compound	space group	case	functional	frequency below which heat is carried (50%) [cm-1]	frequency below which heat is carried (90%) [cm-1]
ZnInON	Pmc21, #26	600 K	DFT-r2SCAN	51	138